At the TM level, a neutral vacant Ti site (VTi) in Ti2ZnAl (P4/mmm) (32-atom host supercell, chemical potentials taken from the elemental phases) (remark: doubtful: it includes the strain energy of another functional's geometry) shows a formation energy of 2.29 eV.

According to MACE-MPA-0 (machine-learned potential), a neutral vacant Cd site (VCd) in K4CdBr6 (R-3c) (44-atom host supercell, chemical potentials taken from the elemental phases) has a formation energy of 2.91 eV.

According to r²SCAN+D3(BJ), a neutral vacant Nb site (VNb) (site 2 of 2) in HfNb2TiO8 (Pm) (24-atom host supercell, chemical potentials taken from the elemental phases) has a formation energy of 5.00 eV.

According to PBEsol, a neutral vacant Al site (VAl) (site 2 of 2) in InGa5Al2N8 (P-42m) (32-atom host supercell, chemical potentials taken from the elemental phases) has a formation energy of 9.19 eV.

According to HSE06, a neutral In vacancy (site 2 of 2) in CsYIn2Br6 (R3) (30-atom cell, from the pure elements) (remark: doubtful: it includes the strain energy of another functional's geometry) has a formation energy of 0.74 eV.

At the r2SCAN level, neutral antisite Ga on the Al sublattice (GaAl) (site 1 of 2) in ordered Ga0.5Al0.5Sb (C222) (24-atom host supercell, chemical potentials taken from the elemental phases) shows a formation energy of 0.07 eV.

At the r2SCAN level, a neutral He interstitial defect (He(i)) in Rb2NbCl6 (Fm-3m) (36-atom host supercell, chemical potentials taken from the elemental phases) shows a formation energy of 0.31 eV.

According to WC, a neutral Pt-on-Si antisite (site 1 of 3) in Ca2PtPd3Si4 (P-4m2) (40-atom cell, from the pure elements) (remark: doubtful: it includes the strain energy of another functional's geometry) has a formation energy of 0.23 eV.

According to r2SCAN, a neutral vacant K site (VK) in RbK2Cu3As2 (R-3m) (32-atom host supercell, chemical potentials taken from the elemental phases) has a formation energy of 1.85 eV.

According to r²SCAN+D3(BJ), a neutral Si self-interstitial (Si(i)) in Zr2IrPt3Si4 (P-4m2) (40-atom host supercell, chemical potentials taken from the elemental phases) has a formation energy of 3.69 eV.

At the r2SCAN level, a neutral vacant Pt site (VPt) in Pt2PdF9 (P321) (36-atom host supercell, chemical potentials taken from the elemental phases) (remark: doubtful: a missing or small moment may come from starting with too little spin, or none) shows a formation energy of 1.47 eV.

According to SevenNet-0 (machine-learned potential), neutral antisite Mo on the Rh sublattice (MoRh) in WMoRuRh (Pmmm) (32-atom host supercell, chemical potentials taken from the elemental phases) has a formation energy of 0.80 eV.

According to PBEsol, a neutral K vacancy in K2PdF6 (P-3m1) (27-atom cell, from the pure elements) has a formation energy of 6.02 eV.

At the PET-MAD-S 1.6 (machine-learned potential) level, a neutral Ru self-interstitial (Ru(i)) in BaRu2Ge2 (Fddd) (30-atom host supercell, chemical potentials taken from the elemental phases) shows a formation energy of 2.61 eV.

At the r2SCAN level, a neutral Ca self-interstitial (Ca(i)) in Ca2Ir4ZnP3 (P-4m2) (30-atom host supercell, chemical potentials taken from the elemental phases) (remark: doubtful) shows a formation energy of 3.89 eV.

At the r2SCAN level, neutral antisite Sn on the Au sublattice (SnAu) (9-fold site) in BaAu2AlSn (P4/nmm) (30-atom host supercell, chemical potentials taken from the elemental phases) (remark: doubtful: a label or description may not fit the structure that was computed) shows a formation energy of 0.84 eV.